DFT results

cubic RhCo3 (Pm-3m, no. 221), gold incorporated on the rhodium sublattice, 1 in every 8 substituted / PBEsol / unit cell dimension a 3.579 Å / average distance from the dopant site to its 12 nearest neighbors 2.564 Å / ΔV/V (per-atom volumes) 0.842 %
La2CoPtGe4 (Amm2), (010) surface, 6.4 Å film / r2SCAN / avg. NN distance rNN 2.556 Å / distance between the top and bottom atomic planes of the slab 4.769 Å / separation of the closest pair of atoms 2.284 Å
trigonal Ba2H3I (P-3m1, no. 164) / HSE06 / volume 23.6 Å3/atom
trigonal ordered HfTa0.5Nb1.5C3 (P-3m1, no. 164) / PBEsol / electronic density of states near the Fermi level (within about 0.4 eV) 0.304 states/eV per atom
orthorhombic Na4C4PN3 (Fmm2, no. 42) / PBEsol / E_f 0.13 eV/atom
trigonal La3Pd2NiSn3 (P31m, no. 157), gallium incorporated on the tin sublattice, 1 in every 9 substituted / PBEsol / electronic density of states near the Fermi level (within about 0.4 eV) 0.407 states/eV per atom
Hf2Te (C2/m), (100) surface, 7.5 Å film / r2SCAN / electronic density of states near the Fermi level (within about 0.2 eV) 0.763 states/eV per atom
tetragonal EuCuGa3 (I4mm, no. 107) / r2SCAN (remark: not the ground state) / E_f -0.50 eV/atom